First-principles data

Formula	Symmetry	Functional	Single-crystal elastic constant C11 [GPa]	Single-crystal elastic constant C12 [GPa]	Single-crystal elastic constant C13 [GPa]	Single-crystal elastic constant C22 [GPa]	Single-crystal elastic constant C23 [GPa]	Single-crystal elastic constant C33 [GPa]
diphosphorus trisulfide	Pmn21	r2SCAN+rVV10	96.6	3.8	23.1	23.6	3.3	24.7
Mg4Cu11O15	Pm	r²SCAN	163	88.5	51.8	353	81.6	131